DFT-PBE predicts that V_{Mn}^× (10-fold site) in BiSnMn6 [P-6m2] (supercell size: 24 atoms, reference: pure elements) has a formation energy of 0.49 eV.

DFT-PBE gives a neutral Zr vacancy (site 2 of 3) in ZrSiC2 [P3m1] (36-atom cell, from the pure elements) a formation energy of 7.46 eV.

PET-MAD-S 1.6 (machine-learned potential) gives V_{Se}^× (site 1 of 4) in 4H-NbSe2 [P-6m2] (36-site supercell, μ_Se at the Se-rich limit) (remark: doubtful: it includes the strain energy of another functional's geometry) a formation energy of 2.72 eV.

r²SCAN+D4 gives V_{N}^× in willemite-II Si3N4 [I-43d] (28-site supercell, μ_N at the N-rich limit) (remark: doubtful: it includes the strain energy of another functional's geometry) a formation energy of 6.15 eV.

DFT-PBE predicts that In_{P}^× (site 3 of 3) in In3P2Sb [P2] (supercell size: 24 atoms, reference: pure elements) has a formation energy of 1.46 eV.

PET-MAD-S 1.6 (machine-learned potential) gives C_{i}^× in TiSi4C5 [R3m] (supercell size: 40 atoms, reference: pure elements) a formation energy of 2.08 eV.

PBEsol+D3(BJ) gives Ge_{Si}^× (site 1 of 2) in SnGeSi2O8 [Cmm2] (supercell size: 24 atoms, reference: pure elements) (remark: doubtful: it includes the strain energy of another functional's geometry) a formation energy of 2.73 eV.

DFT-PBE gives V_{Te}^× (6-fold site) in a sheet of Sb2Te3 (45-atom supercell at -2% equibiaxial in-plane strain, antimony-rich environment) a formation energy of 1.32 eV.

AM05 predicts that V_{Al}^× in AlCu3 [Pmmm] (32-site supercell, μ_Al at the Al-rich limit) (remark: doubtful: it includes the strain energy of another functional's geometry) has a formation energy of 2.14 eV.

DFT-PBE gives a neutral H interstitial in MgZn2O3 [P2/m] (48-atom cell, from the pure elements) a formation energy of 1.91 eV.

DFT-PBEsol predicts that a neutral Ti vacancy (site 2 of 2) in ZrTi3O8 [Cmmm] (24-atom cell, from the pure elements) has a formation energy of 15.22 eV.

DFT (LDA) predicts that V_{La}^× in rhombohedral FeLaO3 (supercell size: 30 atoms, reference: pure elements) (remark: doubtful: it includes the strain energy of another functional's geometry) has a formation energy of 9.75 eV.

DFT (LDA) predicts that H_{i}^× in ordered Mg0.75Zn0.25O [P4/mmm] (in-plane strain: +1.6% biaxial, plane: (001), cell size: 32 atoms, μi = μi(pure element)) (remark: doubtful: it includes the strain energy of another functional's geometry) has a formation energy of 2.19 eV.

MACE-MPA-0 (machine-learned potential) predicts that Sn_{i}^× in SnSi2Ge3 [Cm] (supercell size: 36 atoms, reference: pure elements) has a formation energy of 2.56 eV.

DFT-PBEsol gives V_{O}^× (3-fold site) in NbYO4 [P2/c] (supercell size: 24 atoms, reference: pure elements) a formation energy of 6.32 eV.

DFT-PBE gives a neutral Y interstitial in YSe [I4/mmm] (under -2% of biaxial strain in the (001) plane, 32-atom cell, Y-rich) (remark: doubtful: it includes the strain energy of another functional's geometry) a formation energy of 7.29 eV.

DFT-PBEsol gives V_{Sn}^× (next to 4 Sn) in ordered Sn0.5Ge0.25Si0.25 [P3m1] (supercell size: 32 atoms, reference: pure elements) a formation energy of 0.71 eV.

revTPSS predicts that a neutral Al vacancy in RbKAl2F8 [Cmmm] (24-atom cell, from the pure elements) (remark: doubtful: it includes the strain energy of another functional's geometry) has a formation energy of 16.45 eV.

DFT-PBE predicts that C_{N}^× in NbZrCN [R3m] (supercell size: 28 atoms, reference: pure elements) (remark: doubtful: it includes the strain energy of another functional's geometry) has a formation energy of 1.25 eV.

DFT-PBE gives V_{Sb}^× (site 2 of 4) in Al3Ga2AsSb4 [Cm] (supercell size: 30 atoms, reference: pure elements) (remark: doubtful: it includes the strain energy of another functional's geometry) a formation energy of 2.22 eV.

DFT-PBEsol predicts that V_{N}^× in MoTiN [P3m1] (supercell size: 27 atoms, reference: pure elements) has a formation energy of 3.32 eV.

SevenNet-l3i5 (machine-learned potential) gives Vac_{Si}^× (site 2 of 2) in VSiC2 [P3m1] (supercell size: 32 atoms, reference: pure elements) a formation energy of 5.55 eV.

DFT-r2SCAN gives Ga_{Al}^× (site 3 of 5) in Al5GaP6 [P1] (supercell size: 48 atoms, reference: pure elements) a formation energy of 0.46 eV.

MACE-MPA-0 (machine-learned potential) gives Si_{i}^× in ordered Sn0.125Ge0.25Si0.625 [R3m] (supercell size: 32 atoms, reference: pure elements) a formation energy of 2.55 eV.

DFT-PBEsol predicts that V_{Al}^× (site 2 of 2) in Al2GaBAs4 [Cm] (supercell size: 32 atoms, reference: pure elements) (remark: doubtful) has a formation energy of 2.46 eV.

DFT-PBEsol predicts that V_{N}^× in Ti2CN [R-3m] (supercell size: 28 atoms, reference: pure elements) has a formation energy of 2.70 eV.

PET-OMat-S (machine-learned potential) predicts that V_{Hf}^× in ordered Hf0.75Ti0.25N [Pm-3m] (supercell size: 32 atoms, reference: pure elements) has a formation energy of 2.61 eV.

MACE-MPA-0 (machine-learned potential) gives N_{i}^× in wurtzite AlN (48-site supercell, μ_Al at the Al-rich limit) a formation energy of 6.72 eV.

DFT-PBEsol gives Pt_{Co}^× in L10 PtCo [P4/mmm] (32-site supercell, μ_Co at the Co-rich limit) a formation energy of 0.38 eV.

PET-OMat-S (machine-learned potential) gives a neutral Ag-on-Cu antisite (site 4 of 4) in AgCu7O4 [C2/m] (36-atom cell, from the pure elements) a formation energy of 0.59 eV.

DFT-PBEsol gives Pt_{i}^× in orthorhombic PtSi (32-site supercell, μ_Si at the Si-rich limit) a formation energy of 3.46 eV.

SCAN predicts that Zr_{Ti}^× in ordered Zr0.5Ti0.5S2 [P-3m1] (supercell size: 24 atoms, reference: pure elements) (remark: doubtful: it includes the strain energy of another functional's geometry) has a formation energy of -0.76 eV.